Simulation summary

compound; symmetry; system; method; remark; result
PbSiAs2; P3m1; -; PBEsol; -; formation enthalpy 0.26 eV/atom
HfZr3Nb2N6; P3m1; -0.5% biaxial strain in the (0001) plane; PET-OMat-S (machine-learned potential); -; "E_strained − E_unstrained 0.644 meV/atom; average in-plane normal stress (+ tensile, − compressive) -1.798 GPa"
B1 NbC; -; -; PBE; -; "electronic DOS in a window of about ±0.2 eV centered on the Fermi energy 0.356 states/eV per atom; ⟨v_F⟩ 8.253 10⁵ m/s"
NiAs-type CuSn; P6_3/mmc; +1% [0001] uniaxial strain, lateral dimensions fixed; r2SCAN; without LO-TO splitting; maximum zone-center phonon frequency (no LO-TO splitting) 219 cm⁻¹